Computed values

Within PET-MAD-S 1.6 (machine-learned potential), CsNaLiTaS4 (space group I-4) is found to have a ΔE_f of -1.43 eV atom⁻¹.
Pt3Ag2 (space group C2/m) was studied in DFT (PBEsol), where its DOS within ~0.4 eV of E_F equals 0.806 states/eV per atom.
RbLiAg2Te2 (space group P-3m1) was studied in MACE-MPA-0 (machine-learned potential), where its average volume per atom equals 28.8 Å³ per atom.
SrAl2PtPb (space group I4mm) was studied in hybrid DFT (HSE06), where its DOS within ~0.2 eV of E_F equals 0.277 states/eV per atom, its Hill shear modulus equals 34.61 GPa, its polycrystalline Young's modulus (Hill) equals 89.28 GPa, its elastic stiffness constant C11 equals 122.3 GPa, its elastic stiffness constant C12 equals 29.54 GPa and its elastic stiffness constant C13 equals 57.03 GPa.
SrMg5 (space group F-43m) was studied in DFT (PBEsol), where its compression modulus equals 30 GPa.
PbCd3TeSSe2 (space group Cm) (same cell size and shape as PbZn3TeSSe2) was studied in DFT (r2SCAN) (remark: doubtful: a control may not isolate what it is meant to, or may not be quite as described), where its calculated minimum direct band gap equals 2.101 eV.
Within hybrid DFT (HSE06), LaO2 (space group Immm) is found to have a calculated minimum direct band gap of 4.579 eV.
Al5P2AsSb2 (space group I-4m2) was studied in GAM, where its ΔE_f equals 0.25 eV atom⁻¹.